First-principles data

C (Fd-3m), Al on C's site next to S on C's site, charge 0, spin 1/2, about Cs symmetry, nucleus: C with 4 C at 1.48 to 1.55 Å, 2.64 Å from the atom with the most spin, mean of 2 alike by r2SCAN on HSE06 geometries (remark: in a test radical the isotropic part was over 25% off the all-electron value) -> ¹³C Fermi contact term a 8.09 MHz, anisotropic ¹³C HFC A_aniso (A∥ = A_iso + 2A_aniso) 2.89 MHz
4H-carborundum (No. 186), Tc substitutional on Si, 4H polytype, charge +1, spin 1, on the quasi-cubic site of Si, about C3v symmetry, nucleus: C with 3 Si at 1.89 to 1.91 Å and 1 Tc at 1.97 Å, 1.97 Å from the atom with the most spin, mean of 3 alike by PBEsol on HSE06 geometries -> ¹³C Fermi contact term a -8.70 MHz, anisotropic ¹³C HFC A_aniso (A∥ = A_iso + 2A_aniso) -0.92 MHz, spin density integrated over the atom's Voronoi cell 0.052 electrons